DFT results

Compound, System, Method, Remark, "Decrease in IR intensity per cell (single-line equivalent, matched by peak height) [km/mol]"
fully passivated Ge(100)-2×1 with one OH on each dimer atom along one side of the row and one H on each along the other, "loss peak (mostly the O-H stretch of OH bonded to Ge) in the infrared difference spectrum (after less before, reacting groups only, field normal to the surface, 20 cm-1 line width) of the step O-H* + Hf(NEtMe)4 → O-Hf(NEtMe)3* + HNEtMe, 1.3 nm² cell", r²SCAN+rVV10, not checked against measurements; the product may have lower forms, 47
H/Si(110) (H-capped everywhere but the reacting site), "loss peak (mostly the Si-H stretch of SiH bonded to Ge and two Si) in the infrared difference spectrum (after less before, reacting groups only, field normal to the surface, 20 cm-1 line width) of the step BH3(g) → BH2* + H* (at two bonded surface atoms (bare Ge and bare Ge)), 1.3 nm² cell", r²SCAN+rVV10, not checked against measurements; the product may have lower forms, 10
amorphous InGaZnO4 slab bearing 6.9 OH per square nanometer of surface, "loss peak (mostly the O-H stretch of OH bonded to Ga) in the infrared difference spectrum (after less before, reacting groups only, field normal to the surface, 20 cm-1 line width) of the step O-H* + HfCl4 → O-HfCl3* + HCl, 1.2 nm² cell", r²SCAN+rVV10, "not checked against measurements; one small patch, and a learned potential made the glass; the product may have lower forms", 7.9
bare (111)-oriented Rh, "loss peak (mostly the C-H stretch of CH3 bonded to C; the lower in wavenumber of 2 such) in the infrared difference spectrum (after less before, reacting groups only, field normal to the surface, 20 cm-1 line width) of the step Et* + H* → C2H6 (earlier: C2H6 dissociates at a bond to H), 1.0 nm² cell", r²SCAN+rVV10, not checked against measurements; the product may have lower forms, 16
α-cristobalite SiO2(101) with 4.9 single silanols per nm², "loss peak (mostly the O-H stretch of weakly hydrogen-bonded OH bonded to Si) in the infrared difference spectrum (after less before, reacting groups only, field normal to the surface, 20 cm-1 line width) of the step O-SiMe3* + BCl3 → O-BCl2* + SiMe3Cl (earlier: SiMe3(NMe2) binds at O-H and loses NMe2 as HNMe2), 1.6 nm² cell", r²SCAN+rVV10, not checked against measurements; the product may have lower forms, 45
β-Si3N4(0001) covered with NH2 (6.0 nm⁻²) and NH (6.0 nm⁻²), "loss peak (mostly the bend of NH bonded to two Si) in the infrared difference spectrum (after less before, reacting groups only, field normal to the surface, 20 cm-1 line width) of the step N-HfCl3* + N2H4 → N-HfCl2(NHNH2)* + HCl (earlier: HfCl4 binds at N-H and loses Cl as HCl), 1.5 nm² cell", r²SCAN+rVV10, not checked against measurements; the product may have lower forms, 5.9